Computed values

c-diindium trioxide, F_i-Ga_In complex, charge 0, spin 1/2, on the In site with 6 O at a mean 2.18 Å, about C1 symmetry, nucleus: In with 1 F at 2.14 Å and 6 O at 2.15 to 2.27 Å, 2.24 Å from the atom with the most spin; hybrid DFT (HSE06) (remark: the isotropic part lacks core polarization); smallest-magnitude principal component of the indium-115 hyperfine interaction: -49.0 MHz; principal ¹¹⁵In hyperfine coupling constant of intermediate magnitude: -50.6 MHz; ¹¹⁵In hyperfine A-tensor eigenvalue with the largest absolute value: -53.2 MHz
monoclinic HfO2 [P21/c], In on Hf's site next to Ta on Hf's site, charge -1, spin 1/2, about C1 symmetry, nucleus: In with 7 O at 2.11 to 2.41 Å, part of the defect, 3.27 Å from the atom with the most spin; hybrid DFT (HSE06) (remark: the isotropic part lacks core polarization); smallest-magnitude principal component of the indium-115 hyperfine interaction: 187 MHz; principal ¹¹⁵In hyperfine coupling constant of intermediate magnitude: 188 MHz; ¹¹⁵In hyperfine A-tensor eigenvalue with the largest absolute value: 191 MHz
indium gallium zinc oxide [P2/m], point defect Ir_Ga, Ga and Zn ordered in rows, charge 0, spin 1, about Cs symmetry, nucleus: In with 6 O at 2.15 to 2.23 Å, 3.65 Å from the atom with the most spin, mean of 2 alike; hybrid DFT (HSE06) (remark: the isotropic part lacks core polarization); smallest-magnitude principal component of the indium-115 hyperfine interaction: 2.13 MHz; principal ¹¹⁵In hyperfine coupling constant of intermediate magnitude: 2.24 MHz; ¹¹⁵In hyperfine A-tensor eigenvalue with the largest absolute value: 3.62 MHz
zinc-blende InP [F-43m], O on P's site next to S on P's site, charge +1, spin 1/2, about Cs symmetry, nucleus: In with 1 O at 2.30 Å and 3 P at 2.57 to 2.59 Å, 3.74 Å from the atom with the most spin, mean of 2 alike; hybrid DFT (HSE06) (remark: this charge is never the stable one; the isotropic part lacks core polarization); smallest-magnitude principal component of the indium-115 hyperfine interaction: 558 MHz; principal ¹¹⁵In hyperfine coupling constant of intermediate magnitude: 559 MHz; ¹¹⁵In hyperfine A-tensor eigenvalue with the largest absolute value: 629 MHz